Within r2SCAN meta-GGA, Ca$_{2}$CuRuO$_{6}$ [No. 14] is found to have a dE_g/dP of 9.5 meV/GPa, a calculated band gap volume deformation potential of -1.56 eV, a calculated direct-gap volume deformation potential a$_{V}$ of -1.11 eV, a slope of ln(magnetic moment) vs. ln(volume) of -0.05 and an incompressibility K of 164 GPa.